First-principles data

We ran DFT-LDA on stishovite (silicon(IV) oxide) (P4$_2$/mnm, #136) (remark: doubtful: it includes the strain energy of another functional's geometry) and found that its total energy with respect to the P1 structure is -72.15 meV atom⁻¹.